DFT results

Calculations on BaSrTi2O6 (Imm2) with B3LYP (remark: doubtful: it includes the strain energy of another functional's geometry) yield a ΔE_mix vs. Amm2 BaTiO3 and Amm2 SrTiO3 of 11.82 meV atom⁻¹.